Calculated properties

With r2SCAN, we obtain for tetragonal Fe1 Pt1 Sn2 Ta2 (space group I-42d) (at T = 600 K) a lattice thermal conductivity of 5.1 W/m·K, a lattice thermal conductivity without isotope scattering of 5.1 W/m·K, a lattice thermal conductivity κ_L for 100 nm grains of 3.4 W/m·K, a lattice heat diffusivity of 2.3 mm²/s, a heat capacity at constant volume (C_v) of 2.17 MJ/(m³ K) and a heat-capacity-weighted anharmonic linewidth (% of frequency) of 1.1.
Calculations on Sb3AsS6 (space group Pmc21) with r²SCAN and r²SCAN+rVV10 yield a high-frequency dielectric constant of 11.5, a vibrational part of the static dielectric constant of 67.8, a real part of the refractive index of 3.39, an optical anisotropy Δn of 1.052, an optical reflectivity at photon energies below E_g of 0.296 and an electronic part of the polarisability (α_el) of 44.6 Å³ per formula unit.